Calculated properties

formula, symmetry, system, theory, remark, result, experiment
(100)-oriented Ag₈Ge surface, "I4/mmm, No. 139", 12.9 Å thick, PET-OMat-S (machine-learned potential), -, E_surf 0.83 J/m2, -
AuSnBi, F-43m, "(110) surface, 12.1 Å film", r2SCAN, doubtful, density of states within about 0.2 eV of the Fermi energy 0.407 states/eV per atom, -
MgCd2SSe2, Cmc21, "(100) surface, 6.3 Å film", r2SCAN+D4, -, valence band maximum below the vacuum level 6.40 eV, -
La₂Au₄AgGa₃, "C222, No. 21", "Sn-for-Ga substitution (4-fold site), substitution level 1/9", HSE06, doubtful: it includes the strain energy of another functional's geometry, substitution energy -0.29 eV, -
Ni2SiO4, Fd-3m, "Se substituting for O, 1 in 16", r2SCAN+rVV10, -, M_tot per cell 16 μB; maximum atom-resolved spin moment 1.701 μB, -
dinickel silicide, "P-62m, No. 189", -, HSEsol, doubtful: it relaxed to a cell whose proportions differ from the given one's by over 8%, calculated band gap 0.00 eV, "Ni2Si (Pnma): band gap = 0 eV (metallic, no gap)"
Zr₆N₅O, "C2/m, No. 12", -, PBEsol, -, average volume per atom 11.8 Å³ per atom, -
ScPd₂Ag, "P4/mmm, No. 123", -, optPBE-vdW, "doubtful: the average over energy may be far from the value at the Fermi level itself, and can even change the other way", density of states within about 0.4 eV of the Fermi energy 0.677 states/eV per atom, -